Simulation summary

Calculations on TaRh4Al5 (P4/mmm) with r2SCAN meta-GGA yield a N(E) within ~0.2 eV of EF of 0.293 states/eV per atom.
With r2SCAN+SOC, we obtain for the Nb3Rh (1 1 0) surface (#225) (film thickness 4.5 Å) a N(E) within ~0.2 eV of EF of 0.828 states/eV per atom.
With vdW-DF-C09, we obtain for the (10-10) surface of Mg5Y (R32) (4.8 Å film) a N(E) within ~0.2 eV of EF of 0.808 states/eV per atom.
Calculations on Zr4AuAg (#123) with SG4 yield a N(E) within ~0.2 eV of EF of 0.568 states/eV per atom.
With BEEF-vdW, we obtain for the Mo3N2 (10-11) surface (#167) (film thickness 8.3 Å) a N(E) within ~0.2 eV of EF of 0.689 states/eV per atom.
Calculations on the (101) surface of Mg3Zr4 (I4/mmm) (9.1 Å film) with DFT (PBEsol) yield a N(E) within ~0.2 eV of EF of 1.109 states/eV per atom.
Calculations on Ag2GeTe3 (#44) with r2SCAN meta-GGA yield a N(E) within ~0.2 eV of EF of 0.176 states/eV per atom.
Calculations on Cu2NiAsS4 (#121) with r2SCAN meta-GGA yield a N(E) within ~0.2 eV of EF of 0.546 states/eV per atom.
Calculations on Sc2TiAs3 (I4/mmm) with MVS yield a N(E) within ~0.2 eV of EF of 0.408 states/eV per atom.
With HISS, we obtain for the (110) surface of Co2Pt (I4/mmm) (3.7 Å film) a N(E) within ~0.2 eV of EF of 0.277 states/eV per atom, a spin polarization P close to the Fermi level of -23.67 % and a largest local spin magnetic moment μ_spin of 2.316 μB.
With HSE06 hybrid DFT, we obtain for the Zr4CrZn3 (1 1 0) surface (#123) (film thickness 4.6 Å) a N(E) within ~0.2 eV of EF of 0.572 states/eV per atom, a spin polarization P close to the Fermi level of -8.80 % and a largest local spin magnetic moment μ_spin of 3.119 μB.
Calculations on the (11-20) surface of chromium diboride (CrB2) (#166) (film thickness 4.3 Å) with r2SCAN meta-GGA yield a N(E) within ~0.2 eV of EF of 0.506 states/eV per atom.
With DFT (PBEsol), we obtain for a (001) film of BaSr (about 10 Å thick, with Cs for the outermost Ba) a N(E) within ~0.2 eV of EF of 1.316 states/eV per atom.
Calculations on the AuAg2In (1 0 0) surface (#119) (film thickness 8.3 Å) with r2SCAN meta-GGA (remark: doubtful) yield a N(E) within ~0.2 eV of EF of 0.300 states/eV per atom.
Calculations on a (110) film of BaSrIn (about 14 Å thick) with r2SCAN meta-GGA yield a N(E) within ~0.2 eV of EF of 1.454 states/eV per atom.
Calculations on a (100) film of SrPd2Si2 (about 8 Å thick) with DFT (PBEsol) yield a N(E) within ~0.2 eV of EF of 0.608 states/eV per atom.
With r2SCAN meta-GGA, we obtain for Y3CoTe (#11) a N(E) within ~0.2 eV of EF of 0.634 states/eV per atom.
With rMS-RPBEl, we obtain for a (110) film of Mn2FeGa (about 8 Å thick, with Sn for the outermost Ga) a N(E) within ~0.2 eV of EF of 0.929 states/eV per atom, a spin polarization P close to the Fermi level of 12.94 % and a largest local spin magnetic moment μ_spin of 3.116 μB.
With r2SCAN meta-GGA, we obtain for the (001) surface of BaPt4In6 (I-42m) (5.0 Å film) a N(E) within ~0.2 eV of EF of 0.603 states/eV per atom.
Calculations on the (11-20) surface of C40 VSi2 (P6222) (7.5 Å film) with DFT (PBEsol) yield a N(E) within ~0.2 eV of EF of 0.718 states/eV per atom.
Calculations on Co2PtNi4 (#44) with r2SCAN meta-GGA yield a N(E) within ~0.2 eV of EF of 0.939 states/eV per atom, a spin polarization P close to the Fermi level of -66.65 %, a modulus of rigidity (Hill average) of 87.18 GPa, a VRH-averaged elastic modulus E of 231.1 GPa, a largest local spin magnetic moment μ_spin of 2.081 μB and a Poisson's ratio νH in the Hill approximation of 0.325.
With r2SCAN+SOC, we obtain for the (11-20) surface of Ta2WN3 (P-6m2) (8.7 Å film) a N(E) within ~0.2 eV of EF of 0.364 states/eV per atom.
With HSE06 hybrid DFT, we obtain for the (001) surface of Sc2BiO (P4/nmm) (8.3 Å film) a N(E) within ~0.2 eV of EF of 0.511 states/eV per atom.
Calculations on La3ZnN (R-3c) with HSE06 hybrid DFT yield a N(E) within ~0.2 eV of EF of 0.261 states/eV per atom.
With DFT (PBEsol), we obtain for the (10-10) surface of Sr2Au3Ga6 (P-62m) (20.3 Å film) a N(E) within ~0.2 eV of EF of 0.413 states/eV per atom.
With DFT-LDA, we obtain for the (100) surface of SrCoSi (P4/nmm) (5.8 Å film) a N(E) within ~0.2 eV of EF of 0.855 states/eV per atom.
With r2SCAN meta-GGA, we obtain for EuIn4 (#12) a N(E) within ~0.2 eV of EF of 0.331 states/eV per atom, a spin polarization P close to the Fermi level of 26.26 % and a largest local spin magnetic moment μ_spin of 6.979 μB.
With DFT (PBEsol), we obtain for a (10-10) film of Sc3Pt2Ga3 (about 12 Å thick (on the ordered crystal's own axes), with Ni for the outermost Pt) a N(E) within ~0.2 eV of EF of 0.669 states/eV per atom.
With DFT (PBEsol), we obtain for the (110) surface of Mg3Sc4Al (P4/mmm) (9.9 Å film) a N(E) within ~0.2 eV of EF of 1.324 states/eV per atom.
With r2SCAN meta-GGA, we obtain for the Ta6Mo5Co (0 0 1) surface (#71) (film thickness 20.2 Å) a N(E) within ~0.2 eV of EF of 0.672 states/eV per atom.
Calculations on the ZrFeSb (11-20) surface (#186) (film thickness 8.6 Å) with DFT (PBEsol) (remark: doubtful: the cells may be in different spin or electronic states, so their differences needn't come from the stated change) yield a N(E) within ~0.2 eV of EF of 0.965 states/eV per atom and a spin polarization P close to the Fermi level of 14.16 %.
With DFT (PBEsol), we obtain for a thin (110)-oriented layer of Fe2PtAu (with a thickness of about 8 Å) a N(E) within ~0.2 eV of EF of 0.853 states/eV per atom, a spin polarization P close to the Fermi level of -54.83 % and a largest local spin magnetic moment μ_spin of 2.997 μB.